Calculated properties

When RhCoAl (Fmmm) is calculated with OFR2 (remark: doubtful: it includes the strain energy of another functional's geometry), the formation energy is -0.1 eV per atom.
We ran r²SCAN on hexagonal La3CuSnSe7 (P63) (+2% biaxial strain parallel to (0001), zero out-of-plane strain) and found that its energy relative to the unstrained cell is 7.643 meV/atom and its mean in-plane stress, positive in tension is 2.273 GPa.